## VW4Ge3 in #140, +1.5% isotropic strain within the (001) plane
v2-sregTM results
remark: doubtful: the average over energy may be far from the value at the Fermi level itself, and can even change the other way
average DOS within approximately ±0.4 eV of the Fermi level: 0.528 states/eV per atom

## CuPbSiP3 in #8, in the CuGeSiP3 lattice
WC results
average DOS within approximately ±0.4 eV of the Fermi level: 0.235 states/eV per atom

## Au2CuAlTe4 in Aem2
PBEsol results
average DOS within approximately ±0.4 eV of the Fermi level: 0.514 states/eV per atom

## CoNi3Si8 in #65, +0.75% isotropic strain within the (010) plane
LDA results
average DOS within approximately ±0.4 eV of the Fermi level: 0.204 states/eV per atom

## Ti3MoAl8 in Cm
rMS-RPBEl results
average DOS within approximately ±0.4 eV of the Fermi level: 0.483 states/eV per atom

## V6MnCo in Cmmm, +1.5% biaxial strain in the (010) plane, other dimensions held
r²SCAN results
average DOS within approximately ±0.4 eV of the Fermi level: 0.903 states/eV per atom
ΔE vs. the undeformed cell: 9.002 meV per atom
average in-plane normal stress (+ tensile, − compressive): 7.430 GPa

## Al3Se3S in R-3m
SCAN results
average DOS within approximately ±0.4 eV of the Fermi level: 0.250 states/eV per atom

## Pt5Al6 in Immm
r2SCAN+rVV10 results
average DOS within approximately ±0.4 eV of the Fermi level: 0.294 states/eV per atom

## Ca8Zn6AlCd in Cmmm
PBEsol results
average DOS within approximately ±0.4 eV of the Fermi level: 0.647 states/eV per atom

## FePtF6 in #163, ferromagnetic order
PBEsol results
average DOS within approximately ±0.4 eV of the Fermi level: 0.409 states/eV per atom
spin polarisation in the vicinity of the Fermi level: -95.67 %
maximum spin magnetic moment on a single atom: 3.693 Bohr magnetons

## Nb2RuCu3 in P63/mmc, on the lattice of Nb2RuAl3
PBEsol results
average DOS within approximately ±0.4 eV of the Fermi level: 1.246 states/eV per atom

## Ni9GaGe2 in P4/mmm
PBEsol results
average DOS within approximately ±0.4 eV of the Fermi level: 0.907 states/eV per atom
spin polarisation in the vicinity of the Fermi level: -5.84 %
maximum spin magnetic moment on a single atom: 0.081 Bohr magnetons

## TaNbVWTe8 in Cm, +4.5% biaxial strain in the (100) plane, other dimensions held
HSE06 results
average DOS within approximately ±0.4 eV of the Fermi level: 0.259 states/eV per atom
spin polarisation in the vicinity of the Fermi level: 2.86 %
maximum spin magnetic moment on a single atom: 2.071 Bohr magnetons

## W4Ta3Mo9 in #221
r2SCAN-L results
average DOS within approximately ±0.4 eV of the Fermi level: 0.456 states/eV per atom

## Sb3AsP12 in R3m
r2SCAN+rVV10 results
average DOS within approximately ±0.4 eV of the Fermi level: 0.185 states/eV per atom

## GeSn3S7Te in P3m1, on the lattice of HfSn3S7Te
HSE06 results
average DOS within approximately ±0.4 eV of the Fermi level: 0.119 states/eV per atom

## Pb3TaTi2O9 in #164, in the Ba3TaTi2O9 lattice
r²SCAN results
average DOS within approximately ±0.4 eV of the Fermi level: 0.264 states/eV per atom

## Rh2Pt4In7Sn in #6
HSE12 results
average DOS within approximately ±0.4 eV of the Fermi level: 0.367 states/eV per atom

## Al3B5N6As2 in #25
rev-vdW-DF2 results
average DOS within approximately ±0.4 eV of the Fermi level: 0.219 states/eV per atom

## Nb2Co2GeSi in #26, under an applied pressure of 8 GPa
r²SCAN results
average DOS within approximately ±0.4 eV of the Fermi level: 0.474 states/eV per atom

## Zr3Co3Zn2Hg in Ama2, Pm order with 67% unlike pairs
HSE06 results
average DOS within approximately ±0.4 eV of the Fermi level: 0.420 states/eV per atom
spin polarisation in the vicinity of the Fermi level: 17.00 %
maximum spin magnetic moment on a single atom: 1.875 Bohr magnetons

## Fe4CoNi15 in #123, under an applied pressure of 12 GPa
r2SCAN+rVV10 results
average DOS within approximately ±0.4 eV of the Fermi level: 0.706 states/eV per atom
spin polarisation in the vicinity of the Fermi level: -60.41 %
maximum spin magnetic moment on a single atom: 3.140 Bohr magnetons

## La2Fe2SiGe3 in #2
HSE06 results
average DOS within approximately ±0.4 eV of the Fermi level: 0.363 states/eV per atom

## Nb6Pd7 in R-3m
vdW-DF2 results
average DOS within approximately ±0.4 eV of the Fermi level: 1.106 states/eV per atom

## 2H-TaS2 in #194
rVV10 results
average DOS within approximately ±0.4 eV of the Fermi level: 0.641 states/eV per atom
ΔE (vs. Fmm2 phase): -2.14 meV per atom

## Hf3Zr2MnGaSb2 in #38, alternating spin-up and spin-down (001) planes
MS1 results
average DOS within approximately ±0.4 eV of the Fermi level: 0.536 states/eV per atom
maximum spin magnetic moment on a single atom: 4.006 Bohr magnetons

## Ti5Sn3 in P63/mcm
TPSS results
average DOS within approximately ±0.4 eV of the Fermi level: 0.928 states/eV per atom

## Co3Pt4Cu5 in P3m1, on the lattice of Co3Ag4Cu5
r²SCAN results
average DOS within approximately ±0.4 eV of the Fermi level: 0.674 states/eV per atom
spin polarisation in the vicinity of the Fermi level: -30.65 %
VRH shear modulus G: 56.21 GPa
VRH Young's modulus: 151.8 GPa
elastic stiffness coefficient c11: 316.6 GPa
elastic stiffness coefficient c12: 135.6 GPa

## LaYRh2In4 in #12, under an applied pressure of 1.5 GPa
LDA results
average DOS within approximately ±0.4 eV of the Fermi level: 0.509 states/eV per atom

## BaZn2 in #74
WC results
average DOS within approximately ±0.4 eV of the Fermi level: 0.684 states/eV per atom

## ScZr3Cu4 in #123
r²SCAN results
average DOS within approximately ±0.4 eV of the Fermi level: 1.040 states/eV per atom

## TiNb2WCo2 in #107, +3% isotropic strain within the (001) plane
HSE06 results
average DOS within approximately ±0.4 eV of the Fermi level: 0.737 states/eV per atom
ΔE vs. the undeformed cell: 36.98 meV per atom
average in-plane normal stress (+ tensile, − compressive): 12.90 GPa